Simulation summary

PBEsol ΔSCF on HSE06 geometries run on SiO2 on Si0.75Ge0.25(110) biaxially strained to the Si lattice constant, O atom (bonded to 2 Si at 1.61 Å with an angle of 140°; 3.8 Å from the defect's centre; 3.5 Å into the amorphous SiO2 from the interface) at a Si dangling bond (backed by three Si, a centre of the Pb family) with added F (charge 0; 0.3 Å into the Si0.75Ge0.25 from the interface) in a stack (remark: atoms' shifts narrowly missed their lab check; one small model of the interface) finished: O 1s chemical shift relative to the same atom in the absence of the defect = -0.07 eV, O 1s chemical shift due to initial-state effects, relative to the same atom in the defect-free system = -0.10 eV, contribution of final-state screening to the oxygen 1s XPS shift compared with the same atom without the defect = 0.03 eV